Calculated properties

compound  space group  functional  remark  result
V2YBa2F11  P32, no. 145  r2SCAN+U  -  V/N 15 Å3/atom
NpPdAgO6  C2/c, no. 15  r²SCAN  -  site-resolved magnetic moment (Ag) 0.33 μ_B; site-resolved magnetic moment (Pd) 0.05 μ_B; site-resolved magnetic moment (Np) 1.03 μ_B
PdRb2Br3F  Amm2, no. 38  r2SCAN+rVV10  -  electron effective mass for density of states calculations 1.3 m_0; electron effective density of states (Nc) at 300 K 3.9e+19 per cm³; E_CB2 − E_CB1 3.74 eV; hole eff. mass 4.0 m_0; density of states effective mass of holes 5.7 m_0; effective DOS Nv (T = 300 K) 3.4e+20 per cm³
HgNpS2  P-3m1  HSE06  -  calculated VBM–CBM gap 1.1 eV
sodium bis(oxalato)borate (NaBC4O8)  Cmcm, no. 63  r²SCAN  -  B quadrupolar coupling magnitude 0.481 MHz; highest NQR transition frequency for B 0.242 MHz
InTlNa2S4  P2/m, no. 10  r²SCAN  -  energy separation ΔE to the next valence band 0.00 eV
Zr2Mg3Sc  C2/m, no. 12  r²SCAN  -  N(EF) 0.90 per eV per atom
CrMoWTi  F-43m, no. 216  r²SCAN  -  N(EF) 0.79 per eV per atom
SnZnNd  P63/mmc, no. 194  r²SCAN  -  dip position in the reflection spectrum 540 nm; dip reflectance 47 %
RbAg2AuS2  C2/m  r2SCAN+rVV10  -  me* 0.47 m_0
RuNp3Li3S8  R-3m, no. 166  r²SCAN  -  magnetic moment 0.7 μB per atom
ZnZr4C2Sb  P-6m2, no. 187  r²SCAN  -  plasma energy ħω_p 3.63 eV; √⟨v_F²⟩ 4.14 ×10⁵ m/s; interconnect figure of merit ρλ 17.5 ×10⁻¹⁶ Ω m²; lowest free-carrier plasma energy 2.29 eV; maximum plasma frequency 4.14 eV; product of resistivity and electron mean free path along the most favourable axis 14.6 ×10⁻¹⁶ Ω m²
Ba6PtP  C2/m  r2SCAN+rVV10  -  elastic stiffness C46 -1.5 GPa
Pd5TiP  P4/mmm, no. 123  r²SCAN  -  average volume of titanium atoms by Bader partitioning 9.7 Å3; average volume of palladium atoms by Bader partitioning 16.4 Å3; average volume of phosphorus atoms by Bader partitioning 12.8 Å3
PuDyK2O6  Fm-3m, no. 225  r²SCAN  -  electron effective mass for density of states calculations 20 m_0; electron effective density of states (Nc) at 300 K 2.3e+21 per cm³; gap to the next-higher conduction band in the same spin channel 0.00 eV; hole eff. mass 5.1 m_0; density of states effective mass of holes 27 m_0; effective DOS Nv (T = 300 K) 3.4e+21 per cm³
NaTcRhP2  I-4m2  r²SCAN  -  4d-projected electron count per Tc site in the occupied bands 6.4; occupied Tc 4d band centre relative to EF -2.69 eV; 4d-projected electron count per Rh site in the occupied bands 8.3; occupied Rh 4d band centre relative to EF -3.46 eV; 3p-projected electron count per P site in the occupied bands 3.5; occupied P 3p band centre relative to EF -4.93 eV
Ga2PdMgSr  Imm2, no. 44  r²SCAN  -  reflectance at a wavelength of 450 nm 59 %; reflectance at a wavelength of 550 nm 64 %; reflectance at a wavelength of 633 nm 61 %; reflectance at a wavelength of 650 nm 62 %
Mo2Ag3O8  Cmce, no. 64  r²SCAN  -  formation energy per atom -1.4 eV/atom
AuCdKS2  P2/c, no. 13  r2SCAN+rVV10 shifted to the HSE06 gap  -  refractive index nearly perpendicular to (100) at a wavelength of 589 nm 2.37; RI at 589 nm (4° from the c axis) 2.38; index of refraction for b-polarized light (589 nm) 2.40
RuAlBa2O6  Fm-3m, no. 225  r²SCAN  -  Bader partial charge averaged over Ba sites 1.58 e; Bader partial charge averaged over Al sites 2.59 e; Bader partial charge averaged over Ru sites 2.06 e; Bader partial charge averaged over O sites -1.30 e
CuBa2As2  C2/m, no. 12  r2SCAN+rVV10  -  average volume of barium atoms by Bader partitioning 27.8 Å3; average volume of copper atoms by Bader partitioning 18.3 Å3; average volume of arsenic atoms by Bader partitioning 32.4 Å3
Zn2Sc3La  P4/mmm, no. 123  r²SCAN  metallic, and in good metals electrons carry most of the heat  ratio of bulk to shear moduli (K/G) 1.43; longitudinal sound velocity 4.69 km/s; shear sound velocity 2.83 km/s; average acoustic velocity 3.12 km/s; Debye temp. 330 K; minimum lattice thermal conductivity κ_min 0.72 W/(m·K)
GaPt2Ba  P63/mmc, no. 194  r²SCAN  -  reflectance at a wavelength of 450 nm 38 %; reflectance at a wavelength of 550 nm 50 %; reflectance at a wavelength of 633 nm 53 %; reflectance at a wavelength of 650 nm 56 %
LuSeO3F  P21/c, no. 14  r²SCAN  -  formation energy per atom -2.5 eV/atom